Calculated properties

* L21 InCu2Pr: r2SCAN ε_2^inter(3 eV) 13, ε_2^inter(5 eV) 10
* PtPd4MgAs in P4/mmm: r2SCAN ε_2^inter(3 eV) 13, ε_2^inter(5 eV) 5.0
* Ir2La3Si3 in Cmcm: r2SCAN DOS at the Fermi level (SOC included) 0.65 per eV per atom, cohesion energy calculated with SO coupling 5.72 eV per atom
* PmP3O9 in Cc: r2SCAN NN P–O separation 1.48 Å, NN Pm–O separation 2.32 Å
* CuPd2Te2 in Ibam: r2SCAN Pd quadrupolar coupling constant C_Q (absolute value) 23.5 MHz, max. NQR freq. (Pd) 7.03 MHz, principal EFG component V_zz at the Te site 4.88 ×10²¹ V/m², Te quadrupolar asymmetry parameter η_Q 0.52
* Ba3SbO in Pm-3m: r2SCAN+rVV10 R(450 nm) 31 %, R(550 nm) 22 %, R(633 nm) 11 %, R(650 nm) 10 %
* Al2InY2 in Cmmm: r2SCAN mean Bader basin volume V_Bader of Y 17.7 Å³, mean Bader basin volume V_Bader of In 33.4 Å³, mean Bader basin volume V_Bader of Al 23.4 Å³
* K2Tl(CO3)2 in C2/m: r2SCAN Drude plasma frequency 2.20 eV, root-mean-square Fermi velocity 5.68 ×10⁵ m/s, ρλ 57.3 ×10⁻¹⁶ Ω m², lowest free-carrier plasma energy 0.24 eV, largest intraband plasma frequency 3.79 eV, ρλ product along the best axis 19.3 ×10⁻¹⁶ Ω m²